{"compound": "Nb2MoCN2", "space_group": "Amm2", "method": "r²SCAN", "rigidity modulus [GPa]": 231, "modulus of elasticity in tension [GPa]": 565}
{"compound": "TmFe2Si2", "space_group": "I4/mmm", "method": "r²SCAN", "rigidity modulus [GPa]": 71, "modulus of elasticity in tension [GPa]": 182}
{"compound": "Nb4Mo10P7S14", "space_group": "P-6", "method": "r2SCAN+rVV10", "rigidity modulus [GPa]": 42, "modulus of elasticity in tension [GPa]": 106}
{"compound": "Ge9N10", "space_group": "P63/m", "method": "r²SCAN", "rigidity modulus [GPa]": 51, "modulus of elasticity in tension [GPa]": 131}
{"compound": "Sm3Au3Sb4", "space_group": "I-43d", "method": "r²SCAN", "rigidity modulus [GPa]": 43, "modulus of elasticity in tension [GPa]": 111}
{"compound": "MgHfZr2N4", "space_group": "I4/mmm", "method": "r²SCAN", "rigidity modulus [GPa]": 178, "modulus of elasticity in tension [GPa]": 429}
{"compound": "CoGeSb", "space_group": "P21/c", "method": "r²SCAN", "rigidity modulus [GPa]": 63, "modulus of elasticity in tension [GPa]": 158}
{"compound": "K3Al2H6F3", "space_group": "P6_3/m", "method": "r2SCAN+rVV10", "rigidity modulus [GPa]": 5.3, "modulus of elasticity in tension [GPa]": 13}
{"compound": "Li4CdZnIn4Se4S6", "space_group": "C2", "method": "r2SCAN+rVV10", "rigidity modulus [GPa]": 18, "modulus of elasticity in tension [GPa]": 47}
{"compound": "TiSi2O6", "space_group": "C2/m", "method": "r²SCAN", "rigidity modulus [GPa]": 52, "modulus of elasticity in tension [GPa]": 130}
{"compound": "ThCN", "space_group": "C2/m", "method": "r²SCAN", "rigidity modulus [GPa]": 37, "modulus of elasticity in tension [GPa]": 99}
{"compound": "BaPbSnTeSe2", "space_group": "Pmn2_1", "method": "r2SCAN+rVV10", "rigidity modulus [GPa]": 21, "modulus of elasticity in tension [GPa]": 53}
{"compound": "MgF2", "space_group": "Fd-3m", "method": "r2SCAN+rVV10", "rigidity modulus [GPa]": 7, "modulus of elasticity in tension [GPa]": 20, "experiment": "MgF2 (P42/mnm): Young's modulus = 114 GPa (298 K, Irtran 1); MgF2 (rutile, P42/mnm): shear modulus = 55.06 GPa (polycrystal, 298 K, ultrasonic pulse)"}
{"compound": "Ta2CoIr3", "space_group": "I41md", "method": "r²SCAN", "rigidity modulus [GPa]": 127, "modulus of elasticity in tension [GPa]": 332}
{"compound": "AuV2O6", "space_group": "P-1", "method": "r2SCAN+U", "rigidity modulus [GPa]": 15, "modulus of elasticity in tension [GPa]": 38}
{"compound": "SrS2", "space_group": "Pa-3", "method": "r2SCAN+rVV10", "rigidity modulus [GPa]": 10, "modulus of elasticity in tension [GPa]": 28}
{"compound": "ScHf4C4N", "space_group": "I4/mmm", "method": "r²SCAN", "rigidity modulus [GPa]": 191, "modulus of elasticity in tension [GPa]": 452}
{"compound": "Ba15Cu8CdW8O48", "space_group": "P-4m2", "method": "r2SCAN+U", "rigidity modulus [GPa]": 63, "modulus of elasticity in tension [GPa]": 163}
{"compound": "Cu3SbSe4", "space_group": "I-42m", "method": "r2SCAN+rVV10", "rigidity modulus [GPa]": 23, "modulus of elasticity in tension [GPa]": 63, "experiment": "shear modulus = 19 GPa (298 K), Young's modulus = 53 GPa (298 K)"}
{"compound": "Al16P8I13Br11", "space_group": "P1", "method": "r²SCAN", "rigidity modulus [GPa]": 13, "modulus of elasticity in tension [GPa]": 31}
{"compound": "Pd7Al", "space_group": "Fm-3m", "method": "r²SCAN", "rigidity modulus [GPa]": 50, "modulus of elasticity in tension [GPa]": 139}
{"compound": "Li2ZnF4", "space_group": "Fd-3m", "method": "GGA-PBEsol", "rigidity modulus [GPa]": 24, "modulus of elasticity in tension [GPa]": 65}
{"compound": "HfTa2O7", "space_group": "C2/c", "method": "r²SCAN", "rigidity modulus [GPa]": 81, "modulus of elasticity in tension [GPa]": 207}
{"compound": "Na4Zn3Se5", "space_group": "Pnma", "method": "r²SCAN", "rigidity modulus [GPa]": 21, "modulus of elasticity in tension [GPa]": 54}
{"compound": "ZrBS", "space_group": "Cmcm", "method": "r2SCAN+rVV10", "rigidity modulus [GPa]": 61, "modulus of elasticity in tension [GPa]": 143}
{"compound": "RbMnCoAs2", "space_group": "I-4m2", "method": "r²SCAN", "rigidity modulus [GPa]": 21, "modulus of elasticity in tension [GPa]": 52}
{"compound": "Ga4Si9P10Te3", "space_group": "Pm-3", "method": "r2SCAN+rVV10", "rigidity modulus [GPa]": 56, "modulus of elasticity in tension [GPa]": 140}
{"compound": "Sc4AsS4", "space_group": "I4/m", "method": "r2SCAN+rVV10", "rigidity modulus [GPa]": 55, "modulus of elasticity in tension [GPa]": 135}
{"compound": "ThMo2O8", "space_group": "P212121", "method": "r²SCAN", "rigidity modulus [GPa]": 25, "modulus of elasticity in tension [GPa]": 62}
{"compound": "La5NSe4", "space_group": "P-1", "method": "r²SCAN", "rigidity modulus [GPa]": 40, "modulus of elasticity in tension [GPa]": 102}
{"compound": "KBiSe2", "space_group": "R-3m", "method": "r²SCAN", "rigidity modulus [GPa]": 22, "modulus of elasticity in tension [GPa]": 54}
{"compound": "NaLa4Pd15", "space_group": "R-3m", "method": "r²SCAN", "rigidity modulus [GPa]": 42, "modulus of elasticity in tension [GPa]": 112}